Simulation summary

formula; space group; system; method; remark; result
(001) face of bare monoclinic HfO2; -; ordered monolayer of the phosphonic acid C8H19O3P (R-PO(OH)2 → RPO3H* + H*, R = octyl, H* on a surface anion), grafting density 2.53 molecules/nm², 2 per simulation cell; optB88-vdW on rev-vdW-DF2 geometries; "not checked against measurements; protons moved, so the layer isn't quite the equation's product; includes a rearrangement of the surface"; reaction energy per molecule (from the uncoated surface and the gas, negative if favourable) -4.59 eV
amorphous form of InGaZnO4; -; "O atom (bonded to 1 In and 2 Ga; 2.45 Å from the defect) at interstitial H (charge -1; as a hydroxyl; nearest metals In at 2.6 Å, Zn at 2.6 Å, Ga at 2.7 Å, Ga at 2.8 Å and In at 3.0 Å)"; LAK on r2SCAN geometries; "such values missed their lab check; a learned potential made the glass; metals trap two of the electrons, and in HSE06 such forms are almost never as stable as charge +1; includes a lasting rearrangement of the glass"; quadrupole coupling C_Q of ¹⁷O 5.63 MHz
bare Ru(0001); -; "reaction SiH3(NiPr2) → SiH2(NiPr2)* + H* (SiH3(NiPr2) = (diisopropylamino)silane) at a full inhibitor layer of butanethiol (bound by BuSH → C4H9S* + ½ H2; 5.7 per nm²), 1.57 nm² cell, gas at 10 Pa"; transition-state theory on r2SCAN+rVV10; "not checked against measurements; from a constrained structure, not a true saddle; the final products' energy is unknown; with estimated vibrations"; "log10 of the net rate per site in s⁻¹, ignoring competing reactions (150 °C) -54.8; log10 of the net rate per site in s⁻¹, ignoring competing reactions (250 °C) -44.5; log10 of the net rate per site in s⁻¹, ignoring competing reactions (350 °C) -37.5"
F/Si(100)-(2×1) with F-Si-Si-F dimers; -; "etch step (*Si)2SiF2 + HCl(g) → (*Si)SiClF2 + *SiH (HCl breaking the Si-Si back bond; once the site has reacted with 1 F2), simulation cell of 1.18 nm²"; HSE06-D3(BJ)//r2SCAN+rVV10 with a ωB97M-V cluster correction; r2SCAN+rVV10 missed its lab check on barriers; "activation barrier (from the adsorbed state) 2.06 eV; transition-state energy (relative to the separated reactants) 1.87 eV; reverse barrier 2.70 eV; overall barrier (largest rise from any state to a later one) 2.06 eV"
wurtzite AlN; P6_3mc, no. 186; potassium replacing aluminum (K_Al), minimum-energy configuration at every charge state; DD-r2SCAN; "the spin is unsure; not checked against measurements"; "relaxation volume (charge 0) 15.5 Å³; slope of the formation energy with tensile biaxial strain in the (001) plane (charge 0) -333 meV/%; slope of the formation energy with tensile strain under uniaxial stress along [100] (charge 0, minimum over orientations) -130 meV/%; slope of the formation energy with tensile strain under uniaxial stress along [100] (charge 0, maximum over orientations) -113 meV/%"
TaP; I4_1md, no. 109; free-standing [110] nanowire (d = 0.41 nm), 4 atoms/cell, cell formula Ta2P2, 300 K, I ∥ wire axis; PBEsol on rescaled r2SCAN geometries; not checked against measurements; "ballistic conductance (Fermi level shifted by -0.2 eV) 2.25 G₀; ballistic conductance (Fermi level shifted by -0.1 eV) 2.51 G₀; ballistic conductance (Fermi level shifted by +0.1 eV) 2.00 G₀; ballistic conductance (Fermi level shifted by +0.2 eV) 2.00 G₀"
near-interface H_i at the GaN(0001)/Al2O3 interface; -; 4.6 Å inside the amorphous Al2O3 from interface 2, where it meets the N face (000-1) of GaN, charge +1 geometry bonded to 1 O, charge -1 geometry bonded to 1 Al; r2SCAN; "one site in one model; a metastable level in HSE06; the same calculation in HSE06 missed its lab check"; transition level above valence band of GaN (0/-1) 0.61 eV
c-In2O3; -; oxygen–silicon defect pair (O_i–Si_In), charge 0, spin 1/2, on the In site with 6 O at a mean 2.19 Å, about C1 symmetry, nucleus: In with 6 O at 2.07 to 2.28 Å, 2.07 Å from the atom with the most spin; HSE06; "this charge is never the stable one; the isotropic part lacks core polarization"; "isotropic ¹¹⁵In hyperfine coupling a -101 MHz; axial ¹¹⁵In hyperfine coupling b (A∥ = a + 2b) -2.47 MHz"
diamond-cubic Ge; -; copper on a lattice site (Cu_Ge), charge state -3; HSE06; from a small supercell, whose images affect the defect strongly; on-site force constant of Cu (in any direction) 9.3 eV/Å²
second transition state in the aqueous oxidation of the Si-H bond of Si(OH)3-H by HO2⁻; -; "3 further explicit waters, etchant at 1 mol/L, multistep oxidation; at this point: H-O forms, Si-H breaks, O-O breaks and H transfer"; B3LYP-D4/C-PCM; -; "Si-H distance (bond to the leaving group) 1.617 Å; magnitude of the imaginary frequency 682 cm-1"
IrSi; Pnma; -; r2SCAN; not checked against measurements; bulk ballistic conductance per area at 300 K (along [001]) 0.318 ×10¹⁵ S/m²
the reaction CH3N(C)CH3* → CH3N(C)CH2* + H* on W(110); -; -; r2SCAN+rVV10//rev-vdW-DF2; not checked against measurements; reaction energy (each species adsorbed separately) -0.45 eV